Simulation summary

crystal; case; method; remark; reduction energy of the stoichiometric interface (relative to O2 at 0 K, uncorrected) [eV per O removed]
a shorted capacitor of polar (Pca21) HfO2 (001) between W(110) electrodes; 8 cation planes thick, bcc W strained to fit the film, abrupt single-domain model, polarization counted from cubic fluorite, with 1/2 O removed for each outermost cation at its top interface, polarized away from the top interface; r²SCAN+rVV10; "not checked against measurements; includes any change in the interface's reconstruction"; 4.44